[Boltzmann transport with scattering in proportion to the density of states (r²SCAN's bands fitted to HSE06's, with spin-orbit coupling)] BiSb3Te6 (space group R-3m), temperature: 600, bands: hse06: Seebeck coefficient without doping at 600 K, with scattering in proportion to the density of states = -14 μV/K
[Boltzmann transport with scattering in proportion to the density of states (r²SCAN's bands fitted to HSE06's, with spin-orbit coupling)] WSi2 (space group C222): Seebeck coefficient without doping at 600 K, with scattering in proportion to the density of states = -57 μV/K, Seebeck coefficient with 10²⁰ electrons per cm³ at 600 K, with scattering in proportion to the density of states = -71 μV/K, Seebeck coefficient with 10²⁰ holes per cm³ at 600 K, with scattering in proportion to the density of states = 7 μV/K
[Boltzmann transport with scattering in proportion to the density of states (r²SCAN's bands fitted to HSE06's, with spin-orbit coupling)] ScInSe2 (space group #166), temperature: 600, bands: hse06: Seebeck coefficient without doping at 600 K, with scattering in proportion to the density of states = 391 μV/K
[Boltzmann transport with scattering in proportion to the density of states (r²SCAN's bands fitted to HSE06's, with spin-orbit coupling)] Li3Ti8Co3Ni6Sn8 (space group #160), temperature: 600, bands: hse06: Seebeck coefficient without doping at 600 K, with scattering in proportion to the density of states = -324 μV/K
[Boltzmann transport with scattering in proportion to the density of states (r²SCAN's bands fitted to HSE06's, with spin-orbit coupling)] Pb2GeTeSe2 (space group #156), temperature: 600, bands: hse06: Seebeck coefficient without doping at 600 K, with scattering in proportion to the density of states = -298 μV/K
[Boltzmann transport with scattering in proportion to the density of states (r²SCAN's bands fitted to HSE06's, with spin-orbit coupling)] PbSn2GeTe4 (space group #8), temperature: 600, bands: hse06: Seebeck coefficient without doping at 600 K, with scattering in proportion to the density of states = -137 μV/K
[Boltzmann transport with scattering in proportion to the density of states (r²SCAN's bands fitted to HSE06's, with spin-orbit coupling)] SnSb2Te4 (space group #166), temperature: 600, bands: hse06: Seebeck coefficient without doping at 600 K, with scattering in proportion to the density of states = 1 μV/K
[Boltzmann transport with scattering in proportion to the density of states (r²SCAN's bands fitted to HSE06's, without spin-orbit coupling)] LuBi (space group #187), temperature: 600, bands: hse06: Seebeck coefficient without doping at 600 K, with scattering in proportion to the density of states = 66 μV/K
[Boltzmann transport with scattering in proportion to the density of states (r²SCAN's bands fitted to HSE06's, with spin-orbit coupling)] Cs4Zn6Ga4SnBi12 (space group #217), temperature: 600, bands: hse06: Seebeck coefficient without doping at 600 K, with scattering in proportion to the density of states = 209 μV/K